Computed values

Pt4HgZn3 [P4/mmm], (001) surface by DFT-r2SCAN → surface energy 1.07 J/m2
BeWN2 [P63mc], (0001) surface by DFT-r2SCAN (remark: may be polar) → surface energy 2.68 J/m2
ZnSnAs2 [P-42c], (211) slab by r²SCAN+rVV10 → surface energy 0.83 J/m2
ZnGa2SnAs4 [I-42m], (103) slab by DFT-r2SCAN → surface energy 0.76 J/m2
Zr2Co2SnTe [P-4m2], (110) slab, spin-unpolarized by r²SCAN+rVV10 → surface energy 2.20 J/m2
Ag3Au3In [R3], (0001) slab by DFT-r2SCAN → surface energy 0.84 J/m2
CaCoO3 [Pnma], (010) slab by DFT-r2SCAN → surface energy 1.00 J/m2
MnBeB3 [Cm], (31-2) slab, spin-unpolarized by DFT-r2SCAN → surface energy 2.77 J/m2
BaSrPH [P21/c], (100) surface by r²SCAN+rVV10 → surface energy 0.72 J/m2
Tl2Sn2S3 [C2/c], (22-1) slab by r²SCAN+rVV10 → surface energy 0.34 J/m2
MgSiAs2 [Pna21], (010) surface by DFT-r2SCAN → surface energy 0.62 J/m2
MgGe3P2 [I-4m2], (100) slab by DFT-r2SCAN → surface energy 0.88 J/m2
Zr3Si2 [P4/mbm], (100) slab by DFT-r2SCAN → surface energy 2.17 J/m2
wurtzite AlP [P6_3mc], (10-10) slab by DFT-r2SCAN → surface energy 0.92 J/m2
vaterite CaCO3 (Cc model), (10-1) slab by DFT-r2SCAN → surface energy 0.81 J/m2 [experimental value: CaCO3 (R-3c): surface energy = 0.23 J/m² (single crystal, solid-vapour)]
BaY2Au2ZnSb4 [I-42d], (301) slab by DFT-r2SCAN → surface energy 0.58 J/m2
zinc-blende BP [F-43m], (111) surface by DFT-r2SCAN (remark: may be polar) → surface energy 2.73 J/m2
SnPTe3 [R-3], (0001) surface by r²SCAN+rVV10 → surface energy 0.13 J/m2
CdSnAsP [I2_12_12_1], (010) slab by r²SCAN+rVV10 → surface energy 0.79 J/m2
Tb2Fe3Al [P6_3/mmc], (10-12) slab by DFT-r2SCAN → surface energy 1.47 J/m2
CsCuHfTe3 [Cmcm], (011) slab by r²SCAN+rVV10 → surface energy 0.40 J/m2
AgAuGa2Te4 [I-4], (101) slab by r²SCAN+rVV10 → surface energy 0.37 J/m2
Zn4In15GaO4N16 [P1], (100) slab by r²SCAN+rVV10 → surface energy 1.31 J/m2
LiAlGe6 [P-1], (2-11) surface by r²SCAN+rVV10 → surface energy 1.10 J/m2